Computed values

Within HSE06 ΔSCF on r2SCAN geometries, a complex of O-site F and an O vacancy in Si2N2O in No. 36 (charge -1, atom: F with 1 Si at 1.77 Å, part of the defect) (remark: such values missed their lab check, which had only other elements) is found to have a ΔEB(F 1s) relative to F_O (q = +1) of -5.91 eV.
Within r2SCAN+rVV10, the band of the C-H stretch of CH3 bonded to N (mixed with the symmetric C-H stretch of CH2 bonded to C and N; the 4th highest in wavenumber of 4 such; 2 modes per cell) at the reacting site after the step N-H* + Hf(NEtMe)4 → N-Hf(NEtMe)3* + HNEtMe on β-Si3N4(0001) with 6.0 NH2 and 6.0 NH per nm² (1.5 nm² cell) (remark: such values missed their lab check in r2SCAN+rVV10; the product may have lower forms) is found to have a harmonic wave number of the lowest-energy mode in the band of 2895 cm-1 and an upper end of the band's harmonic frequency range of 2906 cm-1.
CH3NC(CH3)NC on Co/Si-terminated CoSi(100) was studied in optB88-vdW//rev-vdW-DF2 (remark: the same calculation in rev-vdW-DF2 missed its lab check), where its E_form (ref. CH4(g), NH3(g), H2(g)) equals 4.38 eV.
Within LAK on r2SCAN geometries, a Zn atom (neighbours O at 1.99, 2.00 and 2.17 Å; H at 1.73 Å; nearest metal Zn at 2.72 Å; 1.73 Å from the defect) at an O vacancy holding one H (charge -1; as H on metal; the missing O was bonded to 2 In and 2 Zn; nearest metals Zn at 1.8 Å, In at 2.1 Å, Zn at 2.1 Å, In at 2.4 Å and Ga at 3.3 Å) in InGaZnO4 (amorphous, quench rate = 270 K/ps) (remark: such values missed their lab check; a learned potential made the glass; it may ionize in a larger cell; metals trap two of the electrons, and in HSE06 such forms are almost never as stable as charge +1) is found to have a ⁶⁷Zn quadrupole coupling C_Q (eQV_zz/h) of 18.2 MHz and an electric-field-gradient (EFG) asymmetry η of 0.64.